compound; system; theory; remark; result
bare Cu(111) substrate; ordered monolayer of the phosphonic acid C6H7O3P (R-PO(OH)2 → RPO3H* + ½ H2, R = phenyl); r2SCAN+rVV10 on rev-vdW-DF2 geometries; this kind of calculation missed its lab check; packing density with the lowest energy per molecule among 3.64, 4.55 and 5.21 4.55 molecules/nm²
clean (001) surface of monoclinic HfO2; ordered monolayer of the carboxylic acid C3H6O2 (R-COOH → RCOO* + H*, R = ethyl, H* on a surface anion); r2SCAN+rVV10 on rev-vdW-DF2 geometries; "this kind of calculation missed its lab check; at one density or more, includes a rearrangement of the surface"; surface coverage giving the lowest energy per molecule, out of 2.53 and 3.79 2.53 molecules/nm²
adsorbate-free α-Al2O3(0001); ordered monolayer of C6H6O (R-OH → RO* + H*, R = phenyl, H* on a surface anion); rev-vdW-DF2; this kind of calculation missed its lab check; packing density with the lowest energy per molecule among 2.56, 3.41 and 5.11 2.56 molecules/nm²
bare Mo(110) substrate; ordered monolayer of the sulfonic acid C12H26O3S (R-SO3H → RSO3* + ½ H2, R = dodecyl); BEEF-vdW on rev-vdW-DF2 geometries; this kind of calculation missed its lab check; packing density with the lowest energy per molecule among 3.58, 4.09 and 4.77 4.09 molecules/nm²
bare Cu2O(111); ordered monolayer of the thiol C6HF5S (R-SH → RS* + H*, R = pentafluorophenyl, H* on a surface anion); optB88-vdW on rev-vdW-DF2 geometries; "this kind of calculation missed its lab check; a non-stoichiometric surface may be more stable; at one density or more, the molecules pull a cation off the surface, and may etch it; at one density or more, includes a rearrangement of the surface"; surface coverage giving the lowest energy per molecule, out of 2.15 and 3.23 2.15 molecules/nm²